First-principles data

the reaction Al(Me-amd)* → Al* + Me-amd* on Al-terminated RuAl(100), Me-amd: N,N'-dimethylacetamidinate by rev-vdW-DF2 (remark: this method missed its lab check) → activation barrier from the adsorbed reactant 0.19 eV
the reaction cyclo[CH(SiI3)CHCHCHCH]* → (Cp)* + SiI3* on Si-terminated PtSi(011) (axes b < a < c) by rev-vdW-DF2 (remark: this method missed its lab check) → activation barrier from the adsorbed reactant 1.25 eV, energy of the transition state relative to the gas-phase reactant -1.09 eV
the reaction SiHCH3* → CH3* + SiH* on Ru/Si-terminated CsCl-type RuSi(110) by optB88-vdW//rev-vdW-DF2 (remark: the same calculation in rev-vdW-DF2 missed its lab check) → activation barrier from the adsorbed reactant 1.01 eV
the reaction SiI3N(C(CH3)(NCH3))(CH3)* → Me-amd* + SiI3* on Si-terminated IrSi(011) (axes b < a < c), Me-amd: N,N'-dimethylacetamidinate by optB88-vdW//rev-vdW-DF2 (remark: the same calculation in rev-vdW-DF2 missed its lab check; a lower, chelated state may have been missed; the path may rise further; a lower path, on which other bonds change too, may exist; only an estimate, as no saddle converged; further bonds break past the saddle) → activation barrier from the adsorbed reactant 0.61 eV
reaction HCl* → Cl* + H* on Si-terminated C54-TiSi2(111) precovered with 10.3 Cl per nm², periodic surface cell of 1.36 square nanometres by optB88-vdW//rev-vdW-DF2 (remark: the same calculation in rev-vdW-DF2 missed its lab check on clean surfaces' barriers; the surface itself rearranges; the layer rearranges into a lower form than its reference; an adsorbed state may be short-lived; the layer has a lower arrangement that the search missed; counts from the reactant's rearranged layer; may include a further rebuilding of the surface; the saddle is mainly another motion than the bond's breaking) → activation barrier from the adsorbed reactant 0.72 eV, reverse activation barrier from the separately adsorbed products 1.37 eV
COOH(ads) → CO(ads) + OH(ads) on Mo3Si(110) with Si termination by optB88-vdW//rev-vdW-DF2 (remark: the same calculation in rev-vdW-DF2 missed its lab check; the saddle is mainly another motion than the bond's breaking) → activation barrier from the adsorbed reactant 0.54 eV
cyclo[CH2CH2CH2CH2CHCH]* + * → cyclo[CH2CH2CH2CHCHCH]* + H* over Ru(0001) by r²SCAN+rVV10//rev-vdW-DF2 (remark: the same calculation in rev-vdW-DF2 missed its lab check) → activation barrier from the adsorbed reactant 0.10 eV, energy of the transition state relative to the gas-phase reactant -1.70 eV
reaction Al(CH3CH(CH2)CH3)I2* → Al(CH3CH(CH2)CH3)I* + I* on Al-terminated θ-CuAl2(001) by rev-vdW-DF2 (remark: this method missed its lab check) → activation barrier from the adsorbed reactant 0.18 eV, energy of the transition state relative to the gas-phase reactant -1.92 eV
cyclo[CCH2CH2CHCHCH2CH2CH]* + * → cyclo[CCH2CH2CCHCH2CH2CH]* + H* over Ir(211) by RPBE//rev-vdW-DF2 → activation barrier from the adsorbed reactant 0.38 eV
formation of Ta(HF)NF* from Ta(NH)F2* on the N-terminated (10-11) facet of ε-phase TaN by rev-vdW-DF2 (remark: this method missed its lab check) → activation barrier from the adsorbed reactant 2.12 eV
loss of one H atom from adsorbed BHF to the W(110) surface, leaving BF* and H* by RPBE//rev-vdW-DF2 → activation barrier from the adsorbed reactant 0.12 eV
*CH2NH → *CH2N + *H on t-WSi2(112) (tetragonal phase, Si-terminated) by RPBE//rev-vdW-DF2 → activation barrier from the adsorbed reactant 1.39 eV, energy of the transition state relative to the gas-phase reactant 0.19 eV
the reaction Rh(acac)(cod)* → Rh(CH3C(O)CHC(CH2)O)(cod)* + H* on Rh(211), acac: acetylacetonate, cod: 1,5-cyclooctadiene by r²SCAN+rVV10//rev-vdW-DF2 (remark: the same calculation in rev-vdW-DF2 missed its lab check; the slab's lower magnetic state isn't used) → activation barrier from the adsorbed reactant 0.42 eV, energy of the transition state relative to the gas-phase reactant -3.20 eV
loss of one H atom from adsorbed SiH2F to the Mo(110) surface, leaving SiHF* and H* by rev-vdW-DF2 (remark: this method missed its lab check) → activation barrier from the adsorbed reactant 0.14 eV
splitting of chemisorbed HCHO into adsorbed CH2 and an oxygen adatom on Si-terminated TaSi2(10-12) by optB88-vdW//rev-vdW-DF2 (remark: the same calculation in rev-vdW-DF2 missed its lab check; the surface itself rearranges) → activation barrier from the adsorbed reactant 0.79 eV, energy of the transition state relative to the gas-phase reactant -1.25 eV
reaction Ni(CH3C(O)CHC(CH2)O)(acac)* → Ni(acac)* + CH3C(O)CHC(CH2)O* on Si-terminated NiSi2(111), acac: acetylacetonate by RPBE//rev-vdW-DF2 (remark: the barrier may be too low, as DFT didn't follow the whole path; the barrier may be far too high, as the path may not begin at the reactant's lowest pose) → activation barrier from the adsorbed reactant 0.37 eV
the reaction MoO* → Mo* + O* on Si-terminated Mo5Si3(110) by optB88-vdW//rev-vdW-DF2 (remark: the same calculation in rev-vdW-DF2 missed its lab check; the saddle has no imaginary mode on a rigid slab) → activation barrier from the adsorbed reactant 0.73 eV
reaction Ni(CH2CHCH2)(Cp)* → Ni(Cp)* + CH2CHCH2* on Ni/Si-terminated NiSi(111) precovered with 2.6 Si per nm², periodic surface cell of 1.16 square nanometres by rev-vdW-DF2 (remark: this method missed its lab check on clean surfaces' barriers) → activation barrier from the adsorbed reactant 0.34 eV, energy of the transition state relative to the gas-phase reactant -1.36 eV
bond scission in (CH3)2NNH2* to give N(CH3)2* and NH2* on a β-Mo2N(001) slab terminated by Mo and N atoms by rev-vdW-DF2 (remark: this method missed its lab check) → activation barrier from the adsorbed reactant 0.19 eV, energy of the transition state relative to the gas-phase reactant -1.66 eV
dissociation of surface-bound cyclo[CH(SiI)CHCHCHCH] into cyclo[CH(Si)CHCHCHCH]* and I* on CoSi2(111) terminated by Si by RPBE//rev-vdW-DF2 → activation barrier from the adsorbed reactant 0.19 eV
HCHO(ads) → HCO(ads) + H(ads) on hexagonal MoSi2(10-11) (Si termination) by RPBE//rev-vdW-DF2 → activation barrier from the adsorbed reactant 1.17 eV, energy of the transition state relative to the gas-phase reactant -0.18 eV
splitting of chemisorbed CH3CCH into adsorbed CH3CC and a hydrogen adatom on Si-terminated NbSi2(10-12) by RPBE//rev-vdW-DF2 → activation barrier from the adsorbed reactant 1.37 eV, energy of the transition state relative to the gas-phase reactant -0.39 eV
the reaction Ti(NH)I3* → TiI3* + NH* on N/Ti-terminated TiN(100) by RPBE//rev-vdW-DF2 → activation barrier from the adsorbed reactant 2.54 eV
C2H6* → C2H5* + H* on Hf/N-terminated HfN(100) by r²SCAN+rVV10//rev-vdW-DF2 (remark: the same calculation in rev-vdW-DF2 missed its lab check; the program warned about an electronic state) → activation barrier from the adsorbed reactant 1.24 eV, energy of the transition state relative to the gas-phase reactant 0.85 eV